Calculated properties

adsorbed OH layer on Mo–N-terminated β-phase Mo₂N(001), 1.08 nm² cell; rev-vdW-DF2; work function Φ at 7.4 nm⁻² 4.65 eV; average Bader charge per adsorbate at a coverage of 7.4 nm⁻² -0.55 e; work function Φ at 9.3 nm⁻² 5.03 eV; average Bader charge per adsorbate at a coverage of 9.3 nm⁻² -0.53 e; work function Φ at 11.1 nm⁻² 5.38 eV; average Bader charge per adsorbate at a coverage of 11.1 nm⁻² -0.51 e
Mo(110) surface with a 1/2 ML (2×1) oxygen overlayer in threefold sites, surface Mo atom (bonded to 14 Mo, and to N of the adsorbate; 3.3 Å below the adsorbate-free surface's top heavy atom) beside reacted NF3 (split into N (on Mo) and 3 × F (on Mo)), coverage 0.89 per nm²; r2SCAN on r2SCAN+rVV10 geometries (remark: other products may be lower); atoms-in-molecules (AIM) charge on Mo in the ground state 0.26 e; QTAIM charge of Mo in the presence of the core hole, including the hole's charge -0.23 e
amorphous In-Ga mixed oxide with a molar In-to-Ga ratio of 1:1, Ga atom (neighbours O at 1.82, 1.85, 1.86 and 1.87 Å; nearest metal Ga at 3.05 Å; 4.58 Å from the defect) at an O vacancy (charge +1; the missing O was bonded to 3 Ga; nearest metals Ga at 1.8 Å, Ga at 2.0 Å, Ga at 2.5 Å, In at 3.4 Å and Ga at 3.9 Å); HSE06 on r2SCAN geometries (remark: a learned potential made the glass; it may ionize in a larger cell; this form is never the stable one in HSE06); s contribution to the local spin moment in the PAW sphere 0.006 electrons; p-orbital spin population in the atom's PAW sphere 0.005 electrons; on-site d spin population (PAW sphere) 0.001 electrons
scandium trialuminide (Al₃Sc) (space group Pm3̄m), P bound to the Sc vacancy; PBEsol on rescaled r2SCAN geometries (remark: not checked against measurements); base-10 logarithm of the number of vacancies per host atom needed to bind half of the phosphorus atoms at 100 °C -22.8; base-10 logarithm of the number of vacancies per host atom needed to bind half of the phosphorus atoms at 400 °C -13.0; base-10 logarithm of the number of vacancies per host atom needed to bind half of the phosphorus atoms at 800 °C -8.4
gas-phase dissociative electron attachment e⁻ + ZnMeEt → ZnMe + C2H5⁻; r2SCAN-D4//ωB97X-D3(BJ) (remark: not checked against measurements); thermodynamic threshold energy at 0 K 3.08 eV
amorphous InGaZnO₄ cooled from the melt at 270 K/ps, H atom (neighbours Zn at 1.74 Å (which has 3 O), In at 1.91 Å (5 O); nearest O at 2.85 and 2.86 Å) at an O vacancy holding one H (charge 0; as H on metal; the missing O was bonded to 2 In and 2 Zn; nearest metals Zn at 1.9 Å, In at 2.0 Å, In at 2.5 Å, Zn at 2.8 Å and In at 3.5 Å); HSE06 on r2SCAN geometries (remark: a learned potential made the glass; this form is never the stable one in HSE06); s contribution to the local spin moment in the PAW sphere 0.006 electrons
diamond cubic elemental silicon (space group Fd3̄m), pair made of interstitial O and a B substitutional, charge -1, C1 but nearly Cs symmetry, local vibrational mode: the 5th highest of 5; r2SCAN; fraction of the mode's kinetic energy localized on the defect's B atom 0.78; squared amplitude of the normalised mass-weighted eigenvector on a Si atom 2.09 Å from the defect B, larger of 2 such values 0.09; kinetic energy fraction of the mode localized on the smaller contributor of the 2 Si neighbors at 2.09 Å from the defect B 0.09; angular deviation from ⟨110⟩ of the motion of the boron atom in the defect 1 °
amorphous SiO₂ bearing 4.1 OH groups per square nanometer, C atom (in a molecule with no bond to the surface; bonded to 3 H and Si; one of 3 alike) of intact adsorbed SiMe3(NEt2), coverage 0.69 per nm²; PBEsol ΔSCF on r2SCAN+rVV10 geometries (remark: not checked against measurements; one small patch, and a learned potential made the glass; the surface is metastable, as it has a lower form; at best metastable, as a reacted form is lower); core-level C 1s binding-energy shift (relative to C bonded to 3 H and Si in gaseous SiMe3(NEt2)) -0.14 eV
the gas-phase dissociative ionization e⁻ + RuH2(CO)2 → RuH2(CO) + CO⁺ + 2 e⁻; PBE0-D3(BJ)//ωB97X-D3(BJ) (remark: not checked against measurements); thermodynamic threshold energy at 0 K 15.80 eV
protonation of adsorbed acac by N₂H₄* to form Hacac* and NH₂NH* on Cu(111), Hacac: acetylacetone (enol), acac: acetylacetonate; harmonic transition-state theory on r2SCAN+rVV10//rev-vdW-DF2 (remark: the same calculation in rev-vdW-DF2 missed its lab check on barriers); log10 of the backward rate constant in site⁻¹ s⁻¹ at 300 °C and unit coverages 8.8
polar orthorhombic (Pca21) HfO2 with La on 6.25% of the cation sites and F on 3.12% of the anion sites, stress-free, one quasi-random Hf30La2O62F2 cell, single domain, axis 1 the long one and 3 along the polarization as counted from fluorite; r2SCAN+rVV10 (remark: not checked against measurements); elastic constant C44 91 GPa; elastic constant C55 86 GPa; elastic constant C66 124 GPa
fcc Ir(111) / 4 atomic planes of fcc Rh(111) / fcc Ir(111) junction, listed from the bottom up, strained by up to 0.8%, close-packed rows parallel, the two leads aligned; r2SCAN (remark: an idealized interface); interlayer distance between Rh and the upper Ir 2.20 Å; separation of the closest Rh–Ir atom pair across the boundary between the Rh and the upper Ir 2.70 Å